DFT results

GGA-PBEsol run on Ir2NiO6(100) slab [P4_2/mnm], 8.9 Å thick film finished: E_surf = 1.82 J m⁻²
HSE06 hybrid DFT run on Ba2SrPb2Nb4O15 [P3m1] (remark: doubtful: the cell and its end members may not have kept one structure) finished: mixing enthalpy with respect to P3m1 Ba3Pb2Nb4O15 and P3m1 Sr3Pb2Nb4O15 = -1.772 meV per atom
r2SCAN meta-GGA run on AuCu3-type NpPd3 finished: density of states within about 0.4 eV of the Fermi energy = 0.889 states/eV per atom, maximum atom-resolved spin moment = 3.622 μ_B [observed: ordered moment 2 μB (for Np, 4.2 K)]
GGA-PBEsol run on Pb4SSeTe2 [C2/m] finished: computed direct band gap = 0.434 eV